DFT results

Q: What does RPBE//rev-vdW-DF2 give for NH2NH on F-precovered Ir(211) (12.8 F/nm²) (1.09 nm² cell) (remark: the same calculation in rev-vdW-DF2 missed its lab check on clean surfaces)?
A: The E_form using NH3 gas and H2 gas as references is 0.43 eV and the ΔE_ads relative to the clean surface (positive = weaker adsorption) is -0.62 eV.